When P on Si's site in In2Si2O7 in C2/m (in the growth that favours it most) is calculated with r2SCAN with HSE06 band edges, the formation energy with the Fermi level at midgap is -1.06 eV.
When substitutional niobium on the tungsten site (NbW) in 2H-WS2 in No. 194 (in the growth limit that most favours this defect) is calculated with r2SCAN+rVV10 with HSE06 band edges, the formation energy with the Fermi level at midgap is -0.47 eV.
We ran r2SCAN+rVV10 with HSE06 band edges on substitutional oxygen on the antimony site (OSb) in Ba2MgBiSb in No. 36 (in the growth limit that most favours this defect) and found that its formation energy with the Fermi level at midgap is 2.48 eV.
We ran r2SCAN with HSE06 band edges on V on Al's site in Al4CO4 in Cmc21 (site 4a at 0 0.4 0.08, in the growth that favours it most) and found that its formation energy with the Fermi level at midgap is 3.13 eV.
When a zinc self-interstitial (Zn_i) in Mg3ZnO4 in No. 8 (in the growth limit that most favours this defect) is calculated with r2SCAN with HSE06 band edges (remark: further charges may be stable), the formation energy with the Fermi level at midgap is 2.18 eV.
When substitutional lanthanum on the calcium site (LaCa) in alpha-CaAlF5 (in the growth limit that most favours this defect) is calculated with r2SCAN with HSE06 band edges (remark: further charges may be stable), the formation energy with the Fermi level at midgap is -0.93 eV.
We ran r2SCAN with HSE06 band edges on Ga vacancy in GaAlP2 in I-42d (in the growth that favours it most) (remark: further charges may be stable) and found that its formation energy with the Fermi level at midgap is 3.54 eV.
We ran r2SCAN+rVV10 with HSE06 band edges on Se on S's site in WSeS in P-6m2 (in the growth that favours it most) and found that its formation energy with the Fermi level at midgap is -0.05 eV.
When substitutional lithium on the cadmium site (LiCd) in Cd4ZnS5 in No. 160 (under growth conditions most conducive to the defect, on the 3a site at (0, 0, 0.2)) is calculated with r2SCAN with HSE06 band edges (remark: further charges may be stable), the formation energy with the Fermi level at midgap is 0.30 eV.
We ran r2SCAN with HSE06 band edges on Al on Be's site in Zn3BeSe4 in I-42m (in the growth that favours it most) and found that its formation energy with the Fermi level at midgap is -0.08 eV.
We ran r2SCAN with HSE06 band edges on substitutional lithium on the zinc site (LiZn) in Cu2ZnSiTe2S2 in No. 5 (in the growth limit that most favours this defect) and found that its formation energy with the Fermi level at midgap is -0.03 eV.
We ran r2SCAN with HSE06 band edges on N on O's site in SrBi2Nb2O9 in Cmc21 (site 8b at 0.08 0.48 0.2, in the growth that favours it most) (remark: further charges may be stable) and found that its formation energy with the Fermi level at midgap is 3.36 eV.
We ran r2SCAN with HSE06 band edges on substitutional lithium on the magnesium site (LiMg) in MgSe2O5 in No. 60 (in the growth limit that most favours this defect) (remark: further charges may be stable) and found that its formation energy with the Fermi level at midgap is -0.15 eV.
We ran r2SCAN+rVV10 with HSE06 band edges on substitutional lithium on the magnesium site (LiMg) in SrMg2As2 in No. 164 (in the growth limit that most favours this defect) and found that its formation energy with the Fermi level at midgap is -0.05 eV.
We ran r2SCAN with HSE06 band edges on substitutional magnesium on the lanthanum site (MgLa) in La2Ti2SiO9 in No. 12 (4i site at (0.11, 0, 0.69), under the growth conditions most favorable for the defect) (remark: further charges may be stable) and found that its formation energy with the Fermi level at midgap is 1.85 eV.
We ran r2SCAN with HSE06 band edges on substitutional hydrogen on the carbon site (HC) in 3C-SiC (in the growth limit that most favours this defect) (remark: further charges may be stable) and found that its formation energy with the Fermi level at midgap is 4.07 eV.
When substitutional holmium on the calcium site (HoCa) in Sr6CaZr(BO3)6 in No. 148 (in the growth limit that most favours this defect) is calculated with r2SCAN with HSE06 band edges (remark: further charges may be stable), the formation energy with the Fermi level at midgap is -0.75 eV.
We ran r2SCAN with HSE06 band edges on substitutional carbon on the nitrogen site (CN) in SrWON2 in No. 1 (1a site (1.0, 0.03, 0.5), in equilibrium with the host's decomposition products) and found that its formation energy with the Fermi level at midgap is 3.19 eV.
We ran r2SCAN with HSE06 band edges on a copper self-interstitial (Cu_i) in 3R-CuScO2 (in the growth limit that most favours this defect) and found that its formation energy with the Fermi level at midgap is 2.23 eV.
When a phosphorus-on-indium antisite defect (PIn) in In2AsP in No. 115 (in the growth limit that most favours this defect) is calculated with r2SCAN+rVV10 with HSE06 band edges, the formation energy with the Fermi level at midgap is 1.42 eV.
We ran r2SCAN+rVV10 with HSE06 band edges on Se vacancy in Bi2Ge2Se5 in P-3m1 (site 2d at 1/3 2/3 0.41, in the growth that favours it most) (remark: further charges may be stable; By its imaginary polar vibration the perfect crystal would distort at 0 K, and these numbers are for the undistorted form) and found that its formation energy with the Fermi level at midgap is 0.86 eV.
When interstitial Li in V2O3(SeO3)2 in P21/c (in the growth that favours it most) is calculated with r2SCAN+rVV10 with HSE06 band edges (remark: further charges may be stable), the formation energy with the Fermi level at midgap is -0.66 eV.
When a cadmium monovacancy (VCd) in CsRb2CdH5 in No. 140 (at the chemical potentials of the host's decomposition phases) is calculated with r2SCAN with HSE06 band edges, the formation energy with the Fermi level at midgap is 1.38 eV.
When substitutional oxygen on the arsenic site (OAs) in Hg2Ge2AsP3 in No. 5 (in the growth limit that most favours this defect) is calculated with r2SCAN with HSE06 band edges, the formation energy with the Fermi level at midgap is 1.59 eV.